Computed values

formula  symmetry  system  theory  remark  result
electron-induced cleavage of a free WCl5(NCO) molecule into neutral WCl5, the NCO⁺ fragment ion and 2 outgoing electrons  -  -  ωB97M-V//ωB97X-D3(BJ)  not checked against measurements; far from the other functionals  minimum energy thermochemically required for the reaction at 0 K 14.00 eV
cubic AuGa2  Fm-3m  -  TASK  not checked against measurements  ρ₀λ figure of merit in the constant-mean-free-path approximation 11.1 ×10⁻¹⁶ Ω m²
the gas-phase dissociation CH3CHF2 → CHF2CH2 + H  -  parent molecule: 1,1-difluoroethane  ωB97M-V//ωB97X-D3(BJ)  not checked against measurements  BDE(0 K) 4.44 eV
β-Si3N4  P6_3/m  N monovacancy neighboring Si on the N site, charge -1, spin 1/2, on the N site with 3 Si at a mean 1.74 Å and the N site with 3 Si at a mean 1.74 Å, about C1 symmetry, nucleus: Si with 2 N at 1.77 Å and 2 Si at 2.17 to 2.48 Å, 3.1 Å from the atom with the most spin  HSE06  this charge is never the stable one; the isotropic part lacks core polarization  ²⁹Si HFC Axx (principal value of smallest magnitude) -150 MHz; intermediate-magnitude principal value of the ²⁹Si hyperfine tensor -154 MHz; largest-magnitude principal component of A(²⁹Si) -167 MHz
O vacancy near the interface of HfO2/SiO2 on the (001) surface of Si  -  interface 1: SiO2 on upper Si(001) face, distance into amorphous SiO2: 2.2 Å, nearest neighbors of site: 2 Si  HSE06  one site in one model  spin-only total magnetic moment of the supercell, charge state +2 0.00 Bohr magnetons; d_min(Si–Si) across the vacancy, q = +2 4.00 Å
gas-phase reaction MoCl5 → MoCl4 + Cl  -  -  ωB97M-V//PBE0-D3(BJ)  -  bond strength as the dissociation enthalpy at T = 298 K 165.0 kJ/mol; Gibbs free energy of reaction at 298 K and 1 bar 124 kJ/mol; Gibbs free energy of reaction at 500 K and 1 bar 97 kJ/mol; Gibbs free energy of reaction at 700 K and 1 bar 71 kJ/mol
amorphous oxide of Ga and Zn in the atomic ratio 2:1  -  Ga atom (with a share of the trapped electrons; neighbours O at 1.84, 1.89 and 2.01 Å; nearest metal Ga at 2.42 Å; 2.49 Å from the defect) at an O vacancy holding one H (charge -1; as H on metal; the missing O was bonded to 3 Ga; nearest metals Ga at 1.8 Å, Ga at 2.4 Å, Ga at 2.5 Å, Ga at 2.6 Å and Zn at 3.0 Å)  r2SCAN  not checked against measurements; a learned potential made the glass; metals trap two of the electrons, and in HSE06 such forms are almost never as stable as charge +1; without the cell's charged background, about 0.2 eV higher per unit of positive charge; with the core hole its sign may differ  initial-state ΔBE(Ga 1s) vs. the Ga mean in the defect-free film -0.11 eV; initial-state ΔBE(Ga 1s) vs. the same atom without the defect -0.10 eV
monoclinic (P21/c) ZrO2 with Ba on 3.12% of the cation sites and compensating vacancies on 1.56% of the O sites  -  clamped to the polar phase's (001) plane at 0% biaxial strain, in its own lowest orientation, one quasi-random Zr31BaO63 cell  PBEsol  not checked against measurements  short lattice constant of the pseudocubic cell 5.052 Å; bpc (apc ≤ bpc ≤ cpc) 5.276 Å; longest pseudocubic lattice parameter 5.293 Å
SiHOC(CF3)(CHC(CF3)(O))_ad → hfac_ad + SiH_ad at the rhodium (111) surface  -  hfac: hexafluoroacetylacetonate  RPBE//rev-vdW-DF2  -  Ea from the adsorbed reactant 0.59 eV
m-HfO2  -  W interstitial, charge +1, spin 1/2, about C1 symmetry, nucleus: Hf with 7 O at 2.04 to 2.26 Å, 4.94 Å from the atom with the most spin  DD-PBE0 on HSE06 geometries  -  spin density integrated over the atom's Voronoi cell 0.007 electrons
Sn-doped rutile TiO2 (1 Sn replacing Ti in 8 formula units)  -  epitaxial (001) film, +2% misfit strain, P-1 phase, ideal rutile frame with a ≤ b  LDA  not checked against measurements; functionals disagree on whether it's polar; undoped rutile TiO2 comes out much too soft; includes local shifts around the defects  ionic dipole moment per unit volume from formal charges 0.0 μC/cm2
amorphous oxide of Ga and Zn in the atomic ratio 1:2  -  O atom (bonded to 2 Ga and 1 Zn; 3.09 Å from the defect) at an O vacancy (charge +2; the missing O was bonded to 1 Ga and 2 Zn; nearest metals Zn at 2.5 Å, Zn at 2.5 Å, Ga at 2.9 Å, Ga at 3.1 Å and Ga at 3.4 Å)  LAK on r2SCAN geometries  such values missed their lab check; a learned potential made the glass; includes a lasting rearrangement of the glass; the sign means little, as η is near 1  electric quadrupole coupling constant C_Q of the O-17 nucleus -4.07 MHz